Simulation summary

amorphous SiO2 with 4.1 OH per nm², reaction Mo(CO)6 → Mo(CO)5* + CO at a full inhibitor layer of CF3COOH (bound by CF3COOH + OH* → C2O2F3* + H2O; 3.4 per nm²), 1.45 nm² cell; rev-vdW-DF2//r2SCAN+rVV10 (remark: not checked against measurements; an unconfirmed saddle; one patch of a glass that a learned potential made; the slab has a lower form); E_TS relative to the separated reactants: 1.37 eV; activation energy E_a referenced to the adsorbed state: 1.82 eV; change in transition-state energy due to the inhibitor (inhibited − uninhibited, most favorable site on each): 0.85 eV